DFT results

At the HSE06 level, P2TeSe2 (C2/m) shows a theoretical least direct gap of 1.21 eV.

At the HSE06 level, forsterite (Mg₂SiO₄) (Pnma) shows a theoretical least direct gap of 6.70 eV. Experimentally, it has an optical gap of 7.5 eV (forsterite, single crystal, onset of absorption, possibly excitonic, band gap may be higher, optical transmission).

According to HSE06, K2PtCl6-type Rb₂TeCl₆ has a theoretical least direct gap of 3.45 eV.

At the HSE06 level, Pb₂Bi₂Po₂S₃ (P3̄m1) shows a theoretical least direct gap of 0.64 eV and a theoretical band gap with spin-orbit coupling of 0.00 eV.

At the HSE06 level, SnGeO₄ (Cmmm) shows a theoretical least direct gap of 2.97 eV and a theoretical band gap with spin-orbit coupling of 2.97 eV.

According to r2SCAN+U, Ba₂Pb₂CuFeO₆ (Pnc2) has a theoretical least direct gap of 2.21 eV.

At the r2SCAN+U level, LiMnPO₄ (Cc) shows a theoretical least direct gap of 4.19 eV.

According to HSE06, CaPbTi₂O₆ (Pmn2₁) has a theoretical least direct gap of 3.06 eV.

At the r2SCANh level, Sr₂FeH₆ (Fm3̄m) shows a theoretical least direct gap of 3.16 eV, a density of 3.90 g/cm³ and an energy above competing phases of -134 meV/atom.

According to HSE06, Hg₃BeSe₄ (I4̄2m) has a theoretical least direct gap of 0.80 eV.

According to HSE06, SrGe₆N₈ (Imm2) has a theoretical least direct gap of 4.54 eV.

According to HSE06, Tl₂BaTe₂ (R3̄m) has a theoretical least direct gap of 2.16 eV and a theoretical band gap with spin-orbit coupling of 1.62 eV.